DFT results

Compound	Space group	Case	Method	Strain-induced change in total energy [meV atom⁻¹]	Mean in-plane stress (negative in compression) [GPa]
Ga2TeS	R-3m	+1% biaxial strain in the (10-10) plane	PET-OMat-S (machine-learned potential)	0.145	0.176